Calculated properties

With DFT-PBEsol, we obtain for the (0 1 0) facet of orthorhombic MoCr (Cmmm, #65) (thickness t = 6.4 Å) (remark: doubtful) a WF of 4.8 eV.